Simulation summary

We ran PW91 on AuCu3-type YIn3 (Pm-3m) (at 2 GPa) (remark: doubtful) and found that its mean Fermi velocity is 7.081 10⁵ m/s.
We ran DFT (PBE) on TaMo3 (P4/mmm) and found that its mean Fermi velocity is 6.635 10⁵ m/s.
When NiPtCu2 (I4/mmm) is calculated with DFT (PBE), the mean Fermi velocity is 3.089 10⁵ m/s.
We ran DFT (PBEsol) on TiZrN2 (P-6m2) (remark: doubtful) and found that its mean Fermi velocity is 4.300 10⁵ m/s.
We ran DFT (PBEsol) on δ-TiH2 (Fm-3m) (+2% equibiaxial strain in (001)) (remark: doubtful) and found that its mean Fermi velocity is 2.195 10⁵ m/s.
We ran DFT (r2SCAN) on Au2CuAl (I-4m2) (remark: doubtful) and found that its mean Fermi velocity is 10.08 10⁵ m/s.
When Cu3Au-type Ni3Sn is calculated with DFT (PBEsol), the mean Fermi velocity is 1.505 10⁵ m/s, the shear modulus (Hill average) is 88.51 GPa, the Young's modulus (Hill average) is 229.7 GPa, the elastic constant C11 is 274.7 GPa, the elastic constant C12 is 146.0 GPa and the elastic constant C44 is 109.6 GPa.
When MoAl2 (P6/mmm) is calculated with DFT (r2SCAN) (remark: doubtful), the mean Fermi velocity is 4.121 10⁵ m/s.
When WRu2Al (Fm-3m) is calculated with DFT (LDA), the mean Fermi velocity is 2.500 10⁵ m/s, the shear modulus (Hill average) is 64.85 GPa, the Young's modulus (Hill average) is 181.2 GPa, the elastic constant C11 is 322.1 GPa, the elastic constant C12 is 278.1 GPa and the elastic constant C44 is 128.7 GPa.
We ran DFT (PBEsol) on NiAgCu2 (P4/mmm) (remark: doubtful) and found that its mean Fermi velocity is 4.438 10⁵ m/s.
When ScPt (Pm-3m) (lattice parameters set to ScCu values) is calculated with DFT (r2SCAN) (remark: doubtful), the mean Fermi velocity is 7.688 10⁵ m/s.
When breithauptite (NiSb) (at 5 gigapascals) is calculated with WC (remark: doubtful), the mean Fermi velocity is 6.337 10⁵ m/s.